First-principles data

Crystal; Space group; System; Method; Remark; Result
beta-Ga2O3; C2/m; interstitial O next to interstitial O, charge -2, atom: O with 1 O at 1.43 Å and 2 Ga at 1.89 to 2.10 Å, part of the defect; DFT (r2SCAN); -; O Bader charge q (ground state) -0.70 e
a-InGaZnO4 (cooling rate 3 K/ps); -; "In atom (neighbours O at 2.05, 2.13, 2.14, 2.20, 2.24 and 2.64 Å; nearest metal Ga at 2.82 Å; 4.5 Å from the defect) at an O vacancy (charge +1; the missing O was bonded to 1 Ga and 2 Zn; nearest metals Ga at 1.5 Å, Zn at 2.0 Å, Zn at 2.0 Å, Ga at 2.9 Å and Ga at 3.0 Å)"; LAK on r²SCAN geometries; "not checked against measurements; a learned potential made the glass; the isotropic part lacks core polarization; this form is never the stable one in HSE06"; "Fermi contact term for ¹¹⁵In 57.5 MHz; ¹¹⁵In HFCC (smallest-magnitude principal component) 55.5 MHz; ¹¹⁵In hyperfine coupling tensor principal component (intermediate in magnitude) 55.6 MHz; strongest principal hyperfine coupling to the indium-115 nucleus 61.3 MHz"
anatase TiO2 supercell of 8 formula units containing 1 substitutional Zn (Ti site) and 1 interstitial Zn; -; minimum-energy configuration among those examined, symmetry P1, at zero applied stress, ideal anatase axes ordered a ≤ b; PBEsol on r²SCAN+rVV10 geometries; not checked against measurements; "mean Z*_aa(O) -3.00 e; mean oxygen dynamical effective charge along the b axis -2.86 e; mean Born effective charge Z*_cc of O -2.70 e"
an adlayer of NH on Mo(321); -; 1.11 nm² cell; RPBE//rev-vdW-DF2; -; "adlayer formation energy per adsorbate at 0.9/nm², with gaseous NH3 and H2 as reference states -0.90 eV; adlayer formation energy per adsorbate at 3.6/nm², with gaseous NH3 and H2 as reference states -0.88 eV; adlayer formation energy per adsorbate at 5.4/nm², with gaseous NH3 and H2 as reference states -0.80 eV; adlayer formation energy per adsorbate at 7.2/nm², with gaseous NH3 and H2 as reference states -0.72 eV; adlayer formation energy per adsorbate at 9.0/nm², with gaseous NH3 and H2 as reference states -0.69 eV; adlayer formation energy per adsorbate at 10.8/nm², with gaseous NH3 and H2 as reference states -0.57 eV"
diamond cubic Si; -; tantalum interstitial, total magnetization (μB): 2 for q = +1, 1 for q = 0; hybrid DFT (HSE06); "the spin is unsure; such values missed their lab check"; "E_rel (q = +1, from the q = 0 geometry) 0.08 eV; Huang–Rhys factor S for relaxation in charge state +1 from the geometry of charge state 0 3.5; effective phonon energy ħΩ in charge state +1, along the +1/0 configuration coordinate 24 meV; E_rel (q = 0, from the q = +1 geometry) 0.08 eV; Huang–Rhys factor S for relaxation in charge state 0 from the geometry of charge state +1 3.4; effective phonon energy ħΩ in charge state 0, along the +1/0 configuration coordinate 24 meV"
single gas-phase pair of neutral Br and Hg atoms; -; spin-polarized (unrestricted), lowest state found; scalar-relativistic Hartree-Fock; unlike r2SCAN's; net number of unpaired electrons at 0.35 Å 3
aqueous conversion of [Ti(SO4)(H2O)5]²⁺ (pentagonal bipyramidal, singlet, ligand bound by 2 sulfuryl O) to [Ti(HSO4)(OH)(H2O)4]²⁺ (octahedral, singlet, ligand bound by 1 sulfuryl O, protonated at sulfuryl O); -; "balanced by liquid water; ligand, in any protonation state: sulfate"; r²SCAN-D4/SMD//B3LYP-D4 with no outer waters; not checked against measurements; standard-state Gibbs free energy change (25 °C) 1.8 kJ mol⁻¹
a Ga dangling bond (backed by three N) near the interface of Al2O3 on Al0.25Ga0.75N(0001); -; 0.9 Å into the Al0.25Ga0.75N from interface 1, the Ga face, (0001), of Al0.25Ga0.75N against Al2O3, total charge 0, reaction: Ga-H + HF → Ga-F + H2; RPBE + transition-state theory with a kT/h prefactor; "one path at one site in one model; an end point may not be fully relaxed; not checked against measurements"; "log10(k_forward [s⁻¹]), ZPE included, at 125 °C 10.3; log10(k_forward [s⁻¹]), ZPE included, at 400 °C 11.6"
reaction Co(CH3CH(CH2)CH3)Cl* → Co(CH3C(CH2)CH3)Cl* + H* on Al/Co-terminated CoAl(110); -; -; harmonic transition-state theory on rev-vdW-DF2; "this method missed its lab check on barriers; the barrier may be too low, as DFT didn't follow the whole path; the saddle is mainly another motion than the bond's breaking"; log10 of the reverse rate constant in s⁻¹ at 300 °C, per site at unit coverages 2.4
bare ruthenium(0001); -; "RuO4 adsorbed on a full inhibitor layer of thiophene (bound by thiophene → C4H4S*; 2.5 per nm²), less one molecule per cell,, cell footprint 1.57 nm², gas pressure set to 10 Pa"; transition-state theory on r²SCAN+rVV10; "not checked against measurements; with estimated vibrations"; log10 of the fractional coverage of physisorbed or chemisorbed intact molecules in equilibrium with the gas at 250 °C, not counting reactions 0.0
surface reaction SiClN(CH3)2_ads → N(CH3)2_ads + SiCl_ads at the Co/Si-terminated (100) surface of CoSi; -; -; rev-vdW-DF2; -; "length of the breaking N-Si bond in the transition state 2.68 Å; transition-state imaginary-mode wavenumber with immobile slab atoms, sign dropped 225 cm⁻¹; transition-state net Bader charge of the adsorbate -0.50 e; ZPE correction to E_a,fwd -0.05 eV"
methylated amorphous SiO2 (a model of SiOCH), with 2.8 Si-CH3 and 1.4 OH per nm²; -; "reaction [CO2]H* + RuO4 → [CO2]ORuO2(OH)* at a full inhibitor layer of HCOOH (bound by HCOOH + OH* → CHO2* + H2O; 1.4 per nm²), 1.45 nm² cell, gas at 10 Pa"; transition-state theory on r²SCAN+rVV10; "not checked against measurements; one patch of a glass that a learned potential made; the slab may have a lower form; with estimated vibrations"; "log10 of the site-normalized net reaction rate in s⁻¹ at 150 °C, with competing channels neglected -3.2; log10 of the site-normalized net reaction rate in s⁻¹ at 250 °C, with competing channels neglected -2.5; log10 of the site-normalized net reaction rate in s⁻¹ at 350 °C, with competing channels neglected -2.0"
an O vacancy near the interface of amorphous SiO2 on amorphous InGaZnO4 (model 2); -; 6.6 Å into the amorphous InGaZnO4 from interface 1, total charge +2, reaction: H in the O vacancy + H on a nearby anion → the vacancy + H2; HSE06 + transition-state theory with a kT/h prefactor; "one path at one site in one model; the reactants have a lower arrangement; not checked against measurements"; "log10(k_forward [s⁻¹]), ZPE included, at 125 °C -4.2; log10(k_forward [s⁻¹]), ZPE included, at 400 °C 3.0"
gas-phase EI fragmentation pathway LaOF + e⁻ → LaF + O⁺ + 2e⁻; -; -; CCSD(T)//ωB97X-D3(BJ); not checked against measurements; minimum energy thermochemically required for the reaction at 0 K 20.85 eV
substrate-free ultrathin film of anatase-type TiO2 (parent space group I41/amd, (101) orientation, 4 cation layers); -; double-sided adsorption, 2 NH3 per side per (2×1) cell of 39 Å²; r²SCAN+rVV10; "not checked against measurements; sensitive to the arrangement of H; the k-mesh can miss a band edge"; "ionisation energy (mean of both faces) 4.69 eV; EA (average of both surfaces) 2.04 eV; calculated bandgap (counting any surface states) 2.6 eV"
Ir; Fm-3m; free-standing 0.77 nm thick (100) film, 4 atomic layers, with 6.7 Cl atoms/nm² adsorbed in an ordered layer on the top face; RPBE on rescaled r²SCAN geometries; not checked against measurements; chlorine adsorption energy ΔE_ads per adatom (referenced to ½ Cl2, negative if favorable, without zero-point correction) -1.65 eV
bare α-Al2O3(0001); -; "surface O atom (bonded to 2 Al, and to Si of the adsorbate; 0.4 Å above the adsorbate-free surface's top heavy atom) beside reacted SiMe3(OH) (split into C2H7OSi (on Al and O) and CH3 (on Al)), coverage 0.73 per nm²"; r²SCAN on r²SCAN+rVV10 geometries; other products may be lower; "ground-state QTAIM charge of O -1.67 e; Bader charge on core-ionised O, counting the hole's positive charge -0.97 e"
amorphous In-Ga-Zn oxide (In:Ga:Zn = 1:2:1); -; "O atom (bonded to 3 Ga; 3.82 Å from the defect) at interstitial H (charge -1; as a hydroxyl; nearest metals Ga at 2.4 Å, Zn at 2.5 Å, Zn at 2.5 Å, In at 2.6 Å and Ga at 2.8 Å)"; LAK on r²SCAN geometries; "such values missed their lab check; a learned potential made the glass; metals trap two of the electrons, and in HSE06 such forms are almost never as stable as charge +1"; ¹⁷O quadrupole coupling C_Q (eQV_zz/h) 4.76 MHz
single gas-phase pair of neutral Mn and Kr atoms; -; lowest electronic state found, interaction energy divided by the bare nuclear Coulomb repulsion; scalar-relativistic r²SCAN; not checked against measurements; "V(r)/[Z₁Z₂e²/(4πε₀r)] at a separation of 2 Å 0.000419; V(r)/[Z₁Z₂e²/(4πε₀r)] at a separation of 2.2 Å 0.000251; V(r)/[Z₁Z₂e²/(4πε₀r)] at a separation of 2.4 Å 0.000161; V(r)/[Z₁Z₂e²/(4πε₀r)] at a separation of 2.6 Å 0.000109; V(r)/[Z₁Z₂e²/(4πε₀r)] at a separation of 2.8 Å 7.6e-05; V(r)/[Z₁Z₂e²/(4πε₀r)] at a separation of 3 Å 5.26e-05"
hexagonal Pd2Si (10-11); P-62m; outer planes as cut: Pd/Si/PdSi/Si at depths of 0.0/0.2/0.7/1.2 Å; RPBE//rev-vdW-DF2; not checked against measurements; E_surf (at mid-range chemical potentials) 1.1 J/m2
In2O3 in the amorphous state; -; "O atom (bonded to 3 In; 3.10 Å from the defect) at an O vacancy (charge 0; the missing O was bonded to 3 In; nearest metals In at 1.7 Å, In at 2.0 Å, In at 2.6 Å, In at 3.8 Å and In at 3.8 Å)"; LAK on r²SCAN geometries; "such values missed their lab check; a learned potential made the glass; it may ionize in a larger cell"; ¹⁷O quadrupole coupling C_Q (eQV_zz/h) 4.09 MHz
6-layer stack of InSe in AbbA BccB AbbA BccB AbbA BccB stacking; -; stacking sequence read from the bottom up, capital letters denote anions; optB86b-vdW; not checked against measurements; "valence band edge referenced to the upper vacuum level -5.532 eV; conduction band minimum relative to the top vacuum level -4.990 eV"
the Σ3 (110) twist grain boundary in diamond-cubic C; -; -; DFT (PBEsol); from thin grains and few k-points, so it can be tenths of an eV off; calculated band-gap energy 4.06 eV
FE BaTiO3 (tetragonal, P4mm, (001) orientation) between the Ni-terminated faces of two NiAl(001) electrodes shorted together; -; 17 cation planes thick, ending in BaO, CsCl-type NiAl strained to fit the film, abrupt single-domain model, at the interface that the polarization points toward; r²SCAN+rVV10; not checked against measurements; "distance along the interface normal from the film's last cations to the 1st electrode layer 2.87 Å; buckling Δz of the first electrode plane 0.14 Å; Bader charge per unit area of the electrode half nearer the interface -1.20 e/nm²; mean Bader charge on the outermost oxygen atoms of the film -1.25 e; largest outward offset of the film's O from its terminal cation layer -0.11 Å"
gaseous V(O)Me2; -; name: dimethyloxovanadium; CCSD(T)//ωB97X-D3(BJ); not checked against measurements; "vertical ionization energy 8.21 eV; AIE 7.84 eV; vertical electron affinity 0.78 eV; adiabatic electron affinity (EA_a) 1.49 eV; vertical detachment energy of the anion 1.85 eV"
ε1-Cu3Ge; Pmmn; at the r2SCAN equilibrium geometry, lattice constants ordered a < c < b; hybrid DFT (HSE06); -; "G/A (ballistic) across (001) 0.721 ×10¹⁵ S/m²; G/A (ballistic) across (100) 0.800 ×10¹⁵ S/m²; G/A (ballistic) across (010) 0.807 ×10¹⁵ S/m²; G/A (ballistic) across (110) 0.832 ×10¹⁵ S/m²; G/A (ballistic) across (101) 0.803 ×10¹⁵ S/m²; G/A (ballistic) across (011) 0.752 ×10¹⁵ S/m²"
reaction Sc(acac)3* → Sc(CH3C(O)CHC(CH2)O)(acac)2* + H* on Al/Sc-terminated Al3Sc(111); -; acac: acetylacetonate; rev-vdW-DF2; this method puts whole depositions too far uphill; reaction energy at infinite separation of the adsorbed species -0.19 eV
interfacial Mn in the Mo(110)/Si3N4(0001) coincidence interface (beta polymorph of Si3N4); -; 1 solute per 1.05 nm², 15:2 surface unit cell match, twist angle 19.5°, Si3N4 strain 3.6% and 1.5%; DFT (r2SCAN); "not checked against measurements; an idealized interface, with no sites tried inside the Si3N4; the fracture surfaces are metastable; includes a transfer of charge that parted faces wouldn't have"; ΔE_seg^s, bulk Mo substitutional site → Si3N4 fracture surface (negative if segregation is favored) -1.64 eV
ZrO2 (polar orthorhombic Pca2₁) doped with Ca on 3.12% of the cation sublattice and charge-balanced by vacancies on 1.56% of O sites; -; (001) film with ε_xx = ε_yy = 0% in the film plane, one quasirandom Zr31CaO63 supercell, monodomain, index 1 for the long axis, index 3 for the polarization direction relative to fluorite; r²SCAN+rVV10; -; "frozen-ion piezoelectric constant e33 0.61 C/m2; internal-strain part of the piezoelectric stress constant e33 -2.10 C/m2; unrelaxed-ion elastic constant C33 415 GPa"
sinoite (Si2N2O); -; pair made of antisite oxygen on the nitrogen sublattice and the nitrogen vacancy, charge +1, spin 1/2, about C1 symmetry, nucleus: O with 2 Si at 1.61 to 1.64 Å, 1.61 Å from the atom with the most spin; r²SCAN on HSE06 geometries; "this charge is never the stable one; in a test radical the isotropic part was over 25% off the all-electron value"; "a_iso(¹⁷O) -41.8 MHz; A_dip(¹⁷O) (A∥ = A_iso + 2A_dip) -11.8 MHz"
Y-doped wurtzite AlN with Y on 16.7% of cation sites; -; uniform switching path through layered-hexagonal, (0001) film, ε_biax = +3%, one quasirandom Al40Y8N48 cell; DFT (PBEsol); -; switched charge density along c divided by two (P_s) 102.4 μC/cm²
substrate-free HfO2 film with a thickness of 8 cation layers, cut parallel to the (011) plane of the polar Pca21 crystal; -; c as the polar axis, uptake of 3 HCl per surface in a 37 Å² cell; r²SCAN+rVV10; "not checked against measurements; includes the effect of the field from its faces' net charge; it may have no barrier to the lower form; rough, as the bare film leaves this phase; only metastable"; adsorption energy per HCl relative to the bare film (negative if favorable) -1.331 eV